DFT results

Formula  Space group  System  Functional  Result
AlCoHf (10-10) surface  P-62m, No. 189  11.8 Å film  r²SCAN  average nearest-neighbour interatomic distance 2.504 Å; film thickness t from the outermost nuclear positions 10.31 Å; minimum nearest-neighbour distance 2.399 Å
Ni2PTe2  P6_3/mmc, No. 194  free-standing 2D crystal, 3 layers  r2SCAN+D3(BJ)  average nearest-neighbour interatomic distance 2.423 Å; thickness excluding van der Waals radii 22.60 Å; average interlayer spacing 8.678 Å
Ag2Te2Se (100) surface  C2/m, No. 12  3.5 Å film  GGA-PBEsol  average nearest-neighbour interatomic distance 2.546 Å; film thickness t from the outermost nuclear positions 2.374 Å; minimum nearest-neighbour distance 2.500 Å
AgAuMgSr (11-20) surface  R3m, No. 160  11.7 Å film  r²SCAN  average nearest-neighbour interatomic distance 2.861 Å; film thickness t from the outermost nuclear positions 9.384 Å; minimum nearest-neighbour distance 2.670 Å
AuPS2  Pm  sheet, 3 layers  HSE06+D3  average nearest-neighbour interatomic distance 2.102 Å; thickness excluding van der Waals radii 13.34 Å; average interlayer spacing 5.207 Å
YLiS2 (110) surface  I4_1/amd, No. 141  9.5 Å film  HSE  average nearest-neighbour interatomic distance 2.561 Å; film thickness t from the outermost nuclear positions 7.726 Å; minimum nearest-neighbour distance 2.417 Å
Al5CuCo2Ru2 (110) surface  P4/mmm, No. 123  8.4 Å film  r²SCAN  average nearest-neighbour interatomic distance 2.462 Å; film thickness t from the outermost nuclear positions 6.624 Å; minimum nearest-neighbour distance 2.366 Å
AlNiRu (001) surface  Cmcm, No. 63  7.5 Å film  GGA-PBEsol  average nearest-neighbour interatomic distance 2.492 Å; film thickness t from the outermost nuclear positions 5.796 Å; minimum nearest-neighbour distance 2.457 Å
SrMgPd  -  (100) film, about 8 Å thick, with Ni for the outermost Pd  GGA-PBEsol  average nearest-neighbour interatomic distance 2.748 Å; thickness excluding van der Waals radii 6.124 Å; nearest-neighbour separation between a substitutional atom and the host film 2.445 Å
In4Rh3 (0001) surface  R-3m, No. 166  21.7 Å film  r²SCAN  average nearest-neighbour interatomic distance 2.727 Å; film thickness t from the outermost nuclear positions 20.14 Å; minimum nearest-neighbour distance 2.697 Å
ZnPt2SrGe (100) surface  I-4m2, No. 119  10.8 Å film  r²SCAN  average nearest-neighbour interatomic distance 2.633 Å; film thickness t from the outermost nuclear positions 8.895 Å; minimum nearest-neighbour distance 2.414 Å
AlGaBAs3 (100) surface  Imm2, No. 44  7.5 Å film  r²SCAN  average nearest-neighbour interatomic distance 2.257 Å; film thickness t from the outermost nuclear positions 6.130 Å; minimum nearest-neighbour distance 2.031 Å
RbCsBr2F2 (100) surface  I4mm, No. 107  4.2 Å film  HSE  average nearest-neighbour interatomic distance 2.516 Å; film thickness t from the outermost nuclear positions 2.897 Å; minimum nearest-neighbour distance 2.342 Å
AlPd8 (001) surface  I4/mmm, No. 139  5.8 Å film  r²SCAN  average nearest-neighbour interatomic distance 2.631 Å; film thickness t from the outermost nuclear positions 3.924 Å; minimum nearest-neighbour distance 2.578 Å
Ag2AsSe3 (010) surface  Imm2, No. 44  6.0 Å film  r²SCAN  average nearest-neighbour interatomic distance 2.469 Å; film thickness t from the outermost nuclear positions 3.997 Å; minimum nearest-neighbour distance 2.354 Å
NaCl-type GdP (001) surface  -  11.3 Å film  GGA-PBEsol  average nearest-neighbour interatomic distance 2.794 Å; film thickness t from the outermost nuclear positions 8.539 Å; minimum nearest-neighbour distance 2.760 Å